DFT results

We ran r²SCAN+rVV10 on amorphous Al-Si-B-O (cation ratio Al:Si:B = 55:26:19) (remark: a learned potential made the glass; this method failed its lab check; its conductivities tend to be low) and found that its Allen-Feldman thermal conductivity at 300 K is 1.01 W/(m K) and its thermal diffusivity at 300 K is 0.483 mm²/s.
When amorphous Nb-La-O (cation ratio Nb:La = 71:29) is calculated with r²SCAN+rVV10 (remark: a learned potential made the glass; this method failed its lab check; its conductivities tend to be low), the Allen-Feldman thermal conductivity at 300 K is 0.745 W/(m K) and the thermal diffusivity at 300 K is 0.335 mm²/s.
We ran r²SCAN+rVV10 on amorphous Zr-Ta-Y-O (cation ratio Zr:Ta:Y = 53:35:12) (remark: a learned potential made the glass; this method failed its lab check; its conductivities tend to be low) and found that its Allen-Feldman thermal conductivity at 300 K is 0.861 W/(m K) and its thermal diffusivity at 300 K is 0.361 mm²/s.
We ran r²SCAN+rVV10 on amorphous Sn-Ga-W-O (cation ratio Sn:Ga:W = 60:31:9) (remark: a learned potential made the glass; this method failed its lab check; its conductivities tend to be low) and found that its Allen-Feldman thermal conductivity at 300 K is 0.795 W/(m K) and its thermal diffusivity at 300 K is 0.322 mm²/s.
When amorphous Al-Mg-Ti-O (cation ratio Al:Mg:Ti = 58:21:21) is calculated with r²SCAN+rVV10 (remark: a learned potential made the glass; this method failed its lab check; its conductivities tend to be low), the Allen-Feldman thermal conductivity at 300 K is 1.39 W/(m K) and the thermal diffusivity at 300 K is 0.555 mm²/s.
When amorphous Al24Si16O43.8N16.2 is calculated with r²SCAN+rVV10 (remark: a learned potential made the glass; this method failed its lab check; its conductivities tend to be low), the Allen-Feldman thermal conductivity at 300 K is 1.28 W/(m K) and the thermal diffusivity at 300 K is 0.578 mm²/s.
When amorphous Si0.554C0.446:H (35 at.% H, 2.078 g/cm3) is calculated with r²SCAN+rVV10 (remark: a learned potential made the glass; this method failed its lab check; its conductivities tend to be low), the Allen-Feldman thermal conductivity at 300 K is 0.747 W/(m K) and the thermal diffusivity at 300 K is 0.411 mm²/s.
When amorphous La46Si35Ti19 oxide is calculated with r²SCAN+rVV10 (remark: a learned potential made the glass; this method failed its lab check; its conductivities tend to be low), the Allen-Feldman thermal conductivity at 300 K is 0.667 W/(m K) and the thermal diffusivity at 300 K is 0.314 mm²/s.